DFT results

We ran PBEsol on r²SCAN geometries on the recoil ejection of HfF from the surface of hydroxylated monoclinic HfO2(001), with 7.6 bridging OH per nm², then modified (added HF: 5.7 per nm²) (kick along the outward normal to the group HfF as a whole, which has 5 Hf-O and 1 Hf-F bonds to the surface and whose Hf lies 1.93 Å below the highest atom, 1.06 nm² cell at 0 K) (remark: not checked against measurements) and found that its unrelaxed binding energy of HfF (cost of removal as a neutral unit, all atoms fixed) is 20.60 eV. We ran transition-state theory with Eckart tunneling on PBE0-D3(BJ)//ωB97X-D3(BJ) on gas-phase CH4 activation by Ir(CH2CHCH2)(CO)3 through oxidative addition to yield IrH(CH2CHCH2)(CH3)(CO)3 (remark: the same calculation in ωB97M-V missed its lab check on rates; may be far slower at low pressure) and found that its log10 of the high-pressure-limit rate constant (cm³ molecule⁻¹ s⁻¹) at 100 °C is -35.1, its log10 of the high-pressure-limit rate constant (cm³ molecule⁻¹ s⁻¹) at 200 °C is -30.3, its log10 of the high-pressure-limit rate constant (cm³ molecule⁻¹ s⁻¹) at 300 °C is -27.1 and its log10 of the high-pressure-limit rate constant (cm³ molecule⁻¹ s⁻¹) at 400 °C is -24.9. When an O atom (neighbours Ga at 1.85 Å (which has 3 O), Ga at 1.86 Å (6 O), Zn at 1.99 Å (4 O); 3.16 Å from the defect) at an O vacancy holding one H (charge -1; as H on metal; the missing O was bonded to 2 Ga and 1 Zn; nearest metals Ga at 1.5 Å, Ga at 1.5 Å, Zn at 2.0 Å, Zn at 3.8 Å and In at 3.8 Å) in amorphous-phase InGaZnO4 is calculated with HSE06 ΔSCF on r²SCAN geometries (remark: not checked against measurements; a learned potential made the glass; metals trap two of the electrons, and in HSE06 such forms are almost never as stable as charge +1; without the cell's charged background, about 0.2 eV higher per unit of positive charge), the O 1s chemical shift in binding energy, referenced to the average of all O sites in the defect-free film is -0.39 eV. We ran DFT (r2SCAN) on phosphorus trapped by the carbon vacancy in tantalum carbide (TaC) (Fm-3m) (P next to 6 Ta, including the vacancy's formation, P taken from PH3 with release of H2, removed C referred to the pure element) (remark: not checked against measurements) and found that its heat of solution without zero-point correction is 2.19 eV and its heat of solution with zero-point correction is 2.04 eV. When an In atom (bonded to 5 O at 2.08 to 2.18 Å) in amorphous In-Zn mixed oxide with a molar In-to-Zn ratio of 1:1 (defect-free, quenched sample 6) is calculated with DFT (r2SCAN) (remark: such values missed their lab check, which had only other elements; a learned potential made the glass), the ¹¹⁵In C_Q is 284 MHz and the quadrupole asymmetry parameter η is 0.43. When a surface F atom (bonded to Al, and to Zn of the adsorbate; 0.1 Å below the adsorbate-free surface's top heavy atom; one of 3 alike) beside reacted ZnEt2 (split into C2H5Zn (on F) and C2H5 (on Al)) on AlN(0001) slab with three F adatoms per four first-layer Al atoms (coverage 1.00 per nm²) is calculated with r²SCAN+rVV10 (remark: the slab has an unscreened polarization field; other products may be lower), the bond length d(F-Al) is 1.70 Å and the r(F_surf–Zn_ads) is 2.13 Å. We ran PBEsol on HSE06 geometries on the Fe–Li complex (Fe_Ga–Li_i) in wurtzite gallium nitride (P63mc) (charge +1, spin 5/2, about Cs symmetry, nucleus: Ga with 4 N at 1.94 to 1.95 Å, 3.2 Å from the atom with the most spin, mean of 2 alike) (remark: the isotropic part lacks core polarization) and found that its Fermi contact term for ⁶⁹Ga is 10.3 MHz and its axial hyperfine coupling constant b of ⁶⁹Ga (with A∥ = a + 2b) is 1.24 MHz. We ran DFT-PBEsol on the band of the Sn-H stretch of SnH3 bonded to Si (one mode per cell) at the reacting site after the step SnH4(g) → SnH3* + H* (at two bonded surface atoms (bare Si and bare Si)) on otherwise H-terminated Si(110) (1.3 nm² cell) (remark: not checked against measurements; the product may have lower forms) and found that its infrared band strength per cell for out-of-plane polarisation is 0.0 km/mol. We ran LAK on r²SCAN geometries on an O vacancy holding one H (charge 0; as H on metal; the missing O was bonded to 1 In and 2 Ga; nearest metals Ga at 1.8 Å, In at 2.2 Å, Ga at 2.3 Å, Ga at 3.3 Å and Ga at 3.7 Å) in amorphous In-Ga mixed oxide with a molar In-to-Ga ratio of 1:2 (remark: not checked against measurements; a learned potential made the glass; this form is never the stable one in HSE06) and found that its standard deviation σ of the entire In, Ga and H hyperfine pattern in ESR is 109.5 mT, its standard deviation of the full EPR spectrum due to In, Ga and H hyperfine splittings excluding the largest-contributing nucleus is 18.2 mT and its spin-density participation ratio normalised to a cell of about 180 atoms is 0.028. When an ordered monolayer of the phosphonic acid C10H6F17O3P (R-PO(OH)2 → RPO3H* + H*, R = 1H,1H,2H,2H-perfluorodecyl, H* on a surface anion) on bare SnO2(110) in the rutile structure is calculated with r²SCAN+rVV10 on rev-vdW-DF2 geometries (remark: this kind of calculation missed its lab check; sensitive to the slab's thickness; at one density or more, a proton has passed between the heads, so the equation gives their average form; at one density or more, protons moved, so the layer isn't quite the equation's product), the surface coverage that minimizes the energy per molecule (out of 1.86, 2.33 and 3.11) is 1.86 molecules/nm². We ran rev-vdW-DF2 on COOH on the Rh(211) surface at a hexafluoroacetylacetonate precoverage of 1.7 nm⁻² (1.78 nm² cell, hfac: hexafluoroacetylacetonate) (remark: this method missed its lab check on clean surfaces; the layer has a lower arrangement that the search missed; the search may have missed a lower arrangement of the layer; the clean surface's cell may differ in width) and found that its adsorption energy relative to that on the clean surface (positive = destabilized) is -0.24 eV. We ran r²SCAN+rVV10//rev-vdW-DF2 on the reaction AlH(CH3)2* → AlH(CH3)* + CH3* on Al/Ni-terminated NiAl(110) precovered with 7.5 CH3 per nm² (0.94 nm² cell) (remark: this method puts whole depositions too far uphill; the layer rearranges into a lower form than its reference; an adsorbed state may be short-lived) and found that its reaction energy with each species adsorbed separately is -0.45 eV. When the reaction Co(acac)3* + H* → Co(acac)2* + Hacac* on Co/Si-terminated CoSi2(110) (Hacac: acetylacetone (enol), acac: acetylacetonate) is calculated with harmonic transition-state theory on rev-vdW-DF2 (remark: this method missed its lab check on barriers; only an estimate, as no saddle converged), the log10 of the site-normalized forward rate constant in s⁻¹ at unit coverages, 200 °C is 3.1, the log10 of the site-normalized forward rate constant in s⁻¹ at unit coverages, 300 °C is 5.0, the log10 of the site-normalized forward rate constant in s⁻¹ at unit coverages, 400 °C is 6.3 and the 300 °C reverse rate constant per site at unit coverages, log10(k/s⁻¹) is -9.3. We ran ωB97X-D3(BJ) on gaseous Se(NH2)(NHtBu)⁻ (doublet, anion of: amido(tert-butylamido)selenium) (remark: the ion is at best metastable) and found that its vibrational zero-point energy is 4.398 eV. When a Hf atom (in C12H30HfN3; bonded to 3 N, and to 2 O of the surface) of reacted Hf(NEt2)4 (split into C12H30HfN3 (on O) and C4H10N (on Mo)) on Mo(110) with one threefold-site O atom per two top-layer Mo atoms (2×1 periodicity) (coverage 0.55 per nm²) is calculated with RPBE ΔSCF on r²SCAN+rVV10 geometries (remark: not checked against measurements; other products may be lower; less sure for a transition metal in a compound), the core-level Hf 4f7/2 binding-energy shift (relative to Hf bonded to 4 N in gaseous Hf(NEt2)4, after adding the adsorbate-free surface's work function) is 0.63 eV. We ran RPBE on r²SCAN geometries on one impact of a neutral 25 eV O atom on amorphous SiO2 surface with a free OH density of 1.4 nm⁻² (incident along the normal, on a line that passes 0.34 Å from O 0.6 Å below the top and 1.46 Å from Si 1.2 Å below the top, slab at 0 K, at the moment of the greatest force on the projectile) (remark: not checked against measurements; one trajectory, not a mean; a learned potential made the glass) and found that its potential energy with respect to the substrate at rest and the projectile at infinite separation is 10.96 eV. We ran r²SCAN+rVV10 on Li-doped rocksalt Zn0.67Mg0.33O with 8.33% cation substitution and charge-compensating vacancies on 4.17% of the oxygen sites (stress-free, one quasi-random Zn28Mg16Li4O46 cell) and found that its ECN(Zn) is 5.5, its mean Zn bond length is 2.095 Å, its ECN(Mg) is 5.9, its mean Mg bond length is 2.101 Å, its ECN(Li) is 5.2 and its mean Li bond length is 2.105 Å. We ran r²SCAN on r²SCAN+rVV10 geometries on the adsorbed product of the step Ge-H* + SiH3(NiPr2) → Ge-SiH3* + HNiPr2 on Ge(100)-(2×1) with the dangling bond of every dimer atom saturated by one H (coverage 0.78 per nm²) (remark: the product may have lower forms) and found that its ΔE_vac (adsorbate-covered minus adsorbate-free surface) is -0.02 eV. We ran PBE0-D3(BJ)//ωB97X-D3(BJ) on the gas-phase ligand-exchange reaction MoOCl3 + SiH2Cl2 → MoH(O)Cl2 + SiHCl3 (remark: not checked against measurements) and found that its Δ‡H at 298 K (doublet PES, referenced to separated reactants) is 34.5 kJ mol⁻¹. When the reaction SiH2I2* → SiH2I* + I* on Si-terminated MnP-type RhSi(011) (axes b < a < c) precovered with 8.8 Cl per nm² (1.58 nm² cell) is calculated with rev-vdW-DF2 (remark: this method missed its lab check on clean surfaces' barriers; a lower path may have been missed; any barrier to entering the layer is left out), the E_TS − E(gas-phase reactant) is 0.19 eV. We ran r²SCAN+rVV10 on the ligand transfer F* + Zn(C2H5)2 → C2H5* + ZnF(C2H5), which hands C2H5 to a top Al atom (originally bonded to 5 F) on amorphous form of AlF3 (1.39 nm² cell) (remark: not checked against measurements; one site of one small amorphous model) and found that its E(most strongly bound state found) − E(separated reactants) is -1.50 eV and its reaction energy from the most stable bound state found to the separated products is 2.20 eV. When a Ga atom (neighbours O at 1.81, 1.85, 1.87 and 1.88 Å; nearest metal Ga at 2.81 Å; 2.11 Å from the defect) at an O vacancy (charge +2; the missing O was bonded to 3 Ga; nearest metals Ga at 2.1 Å, Ga at 2.2 Å, Ga at 3.0 Å, Ga at 3.1 Å and Ga at 3.3 Å) in amorphous Ga2O3 is calculated with DFT (r2SCAN) (remark: not checked against measurements; a learned potential made the glass; without the cell's charged background, about 0.2 eV higher per unit of positive charge; with the core hole its sign may differ), the initial-state Ga 1s core-level binding energy shift relative to the Ga average in the defect-free film is 0.61 eV and the initial-state chemical shift of the Ga 1s XPS binding energy from the same atom's defect-free value is 0.73 eV. We ran PBEsol on rescaled r²SCAN geometries on an excess fluorine atom in a-TaC (mean over cells, most stable site half filled in equilibrium with ideal F2 gas) (remark: not checked against measurements; the glass itself settled at a site, which makes this unsure; a most stable site has a host atom moved to another place, and a lower one may have been missed; a site's energy may be too low, if the glass itself settled; a learned potential made the glass) and found that its log₁₀ P (gas pressure P in bar) at 25 °C is -122.6, its log₁₀ P (gas pressure P in bar) at 100 °C is -96.2 and its log₁₀ P (gas pressure P in bar) at 400 °C is -49.7. When an O atom (bonded to 1 In and 2 Ga; 3.93 Å from the defect) at an O vacancy (charge 0; the missing O was bonded to 1 In, 2 Ga and 1 Zn; nearest metals In at 1.6 Å, Ga at 2.0 Å, Zn at 2.1 Å, Ga at 2.2 Å and Zn at 3.6 Å) in amorphous mixed oxide of indium, gallium and zinc in the atomic proportions 1:3:2 is calculated with DFT (r2SCAN) (remark: such values missed their lab check; a learned potential made the glass), the C_Q (e²qQ/h) of ¹⁷O is 5.37 MHz and the quadrupole asymmetry parameter η is 0.11.